Formula	Symmetry	Method	Remark	Energy relative to the P-3m1 structure [meV/atom]
Sc₃C₂	R3̄m	AM05	doubtful: it includes the strain energy of another functional's geometry	8.71
lanthanum sesquioxide	R3̄c	DFT (PBEsol)	-	53.98
dihafnium nitride	R3̄m	SevenNet-0 (machine-learned potential)	-	16.31
TiW2	Fd-3m	HSE12+SOC	doubtful: it includes the strain energy of another functional's geometry	101.5
Hf₂N₂Se	Immm	WC	doubtful: it includes the strain energy of another functional's geometry	55.95
germanium monophosphide	P6̄m2	HSE06+D3(BJ)	doubtful: it includes the strain energy of another functional's geometry	298.6
ScAgTe₂	R3m	r2SCAN meta-GGA	doubtful: it includes the strain energy of another functional's geometry	-5.92